formula, case, method, remark, areal density of contacts from the film's Hf to the electrode's Mo [per nm²], shortest length of contacts from the film's Hf to the electrode's Mo [Å], mean length of contacts from the film's Hf to the electrode's Mo [Å]
a shorted capacitor of polar (Pca21) Hf0.5Zr0.5O2 (001) between W(110) electrodes, "8 cation planes thick, ordered alloy, bcc W strained to fit the film, abrupt single-domain model, polarization counted from cubic fluorite, with Mo in place of the metal of the electrode's first plane at its top interface, polarized away from the top interface, at the interface that the polarization points away from", r2SCAN+rVV10, not checked against measurements, 11.4, 2.95, 3.37